{"formula": "O8Sn3Zr", "sg": "P2/m", "xc": "r²SCAN", "volume [Å³ per atom]": 12.3}